bond-breaking step CH3CH2OH* → CH3CHOH* + H* on fluorine-precovered molybdenum (110), 10.7 F nm⁻², 1.12 nm² of surface per periodic cell / RPBE//rev-vdW-DF2 (remark: the layer rearranges into a higher form than its reference, and a lower one may exist; the layer has a lower arrangement that the search missed; the barrier may be too high, as the path starts above the reactants' lowest state) / reverse reaction barrier with respect to separately adsorbed products: 1.08 eV
reaction Ni(CH2CHCH2)(Cp)* → Ni(cyclo[CCHCHCHCH])(CH2CHCH2)* + H* on Al/Ni-terminated NiAl(110) precovered with 12.8 Al per nm², 0.94 nm² of surface per periodic cell / optB88-vdW//rev-vdW-DF2 (remark: the same calculation in rev-vdW-DF2 missed its lab check on clean surfaces' barriers; the surface itself rearranges; an adsorbed state may be short-lived) / reverse reaction barrier with respect to separately adsorbed products: 2.38 eV
the reaction AlH(CH3)2* → AlH(CH3)* + CH3* on Al/Sc-terminated Al3Sc(111) precovered with 16.4 Al per nm², 1.16 nm² cell / RPBE//rev-vdW-DF2 (remark: the surface itself rearranges; an adsorbed state may be short-lived; counts from the reactant's rearranged layer) / reverse reaction barrier with respect to separately adsorbed products: 0.59 eV
dissociation of adsorbed HI into adsorbed H and I on the Si-terminated (112) surface of tetragonal MoSi2 at an initial oxygen coverage of 14.5 atoms/nm², 1.24 nm² of surface per periodic cell / rev-vdW-DF2 (remark: this method missed its lab check on clean surfaces' barriers; the surface itself rearranges; the layer has a lower arrangement that the search missed; may include a further rebuilding of the surface; the products may have a lower form, or attract) / reverse reaction barrier with respect to separately adsorbed products: 1.71 eV